Crystal	Symmetry	Case	Functional	Result
Hg2I3Br	Cm	-	r2SCAN	ε∞ 4.81
orthorhombic ZnLiSbO₄	Imma	-	r2SCAN	magnetic moment per atom 0.00 Bohr magnetons per atom
SnClF3	I4mm	-	HSE06	theoretical Eg^dir 4.02 eV
AsP	Cmc21	-	rev-vdW-DF2	magnetic moment per atom 0.00 Bohr magnetons per atom
Na2H(OH)	Cm	-	r2SCAN	magnetic moment per atom 0.00 Bohr magnetons per atom
hexagonal RhCuO₂	P6₃/mmc	temperature: 300	Boltzmann equation in PET-MAD, on a structure that the potential relaxed and DFT didn't	off-diagonal fraction κOD/κL at room temperature (phonon Boltzmann transport, MLFF) 0.0 %; proportion of heat-carrying phonon scattering due to 4-phonon interactions at room temperature (Peierls-Boltzmann equation, machine-learning force field) 15 %; cutoff MFP giving half of the total lattice thermal conductivity at room temperature by the BTE with a machine-learned force field 91.1 nm
orthorhombic Mo₂TiB₄	Immm	-	isotropic Eliashberg theory in PBEsol	Tc (isotropic Migdal–Eliashberg) 0.8 K
orthorhombic TiHfF₈	Cmmm	-	rev-vdW-DF2	formation enthalpy -3.58 eV/atom
cubic Ti₃Bi₂Ca₃O₁₂	Ia3̄d	-	r2SCAN	volume 14.1 Å³/atom
monoclinic La₂CaO₃Te	C2/m	-	r2SCAN	maximum eigenvalue of the hole effective-mass tensor 8.68 mₑ; splitting between the top two valence bands at the VBM 0.15 eV; minimum energy separation to the next conduction band for states near the CBM 0.45 eV; minimum splitting between the top two valence bands near the VBM 0.02 eV; absolute CBM offset between spin channels 0.00 eV; energy separation between the VBM and the opposite-spin valence band edge 0.00 eV
monoclinic aluminum vanadate	Cc	-	r2SCAN	magnetic moment per atom 0.00 Bohr magnetons per atom
hexagonal SnCuSc	P6₃mc	-	PBE	formation enthalpy -0.54 eV/atom